Calculations on a (10-10) film of YRhZn (about 12 Å thick (on the ordered crystal's own axes), with Ir for the outermost Rh) with HSE06 yield a work function φ of 3.0 eV. With TASK, we obtain for a (010) film of Ca3Pd (about 10 Å thick, with La for the outermost Ca) a work function φ of 2.4 eV. With SG4, we obtain for a substitutional Sb impurity at the As site (site 3 of 5) in orthorhombic In4Ga2PAs5 (Pmm2, No. 25) (1 in every 10 substituted) (remark: doubtful: it includes the strain energy of another functional's geometry) a substitutional energy of 0.5 eV. With LDA, we obtain for a nanosheet of monoclinic Au2SbF8 (C2/m, No. 12) (1-layer slab) (remark: doubtful) a work function φ of 8.4 eV.